Task: estimate the r2SCAN+rVV10 result for the band of the Si-H stretch of SiH bonded to three Si (one mode per cell) at the reacting site after the step SiH2CH3* → SiH* + CH4(g) (at two bonded surface atoms (Si-SiH2CH3 and Si-H)) on H-terminated Si(110) (apart from the reaction site) (A_cell = 1.3 nm²) (remark: the product may have lower forms).
Answer: harmonic vibrational frequency 2160 cm-1, anharmonic wavenumber estimated from a Morse potential 2081 cm-1 and ω_harm (D in place of H) 1553 cm-1